Simulation summary

Crystal  Space group  System  Method  Result
lutetium scandium aluminum oxide (LuScAl2O6)  P2_1/c  -  SevenNet-0+D3(BJ) (machine-learned potential)  K_0 151 GPa
double perovskite Ba2CaOsO6  -  biaxial ε_∥ = +2.25%, (111) plane  GGA-PBEsol  net magnetization 0.18 μB/atom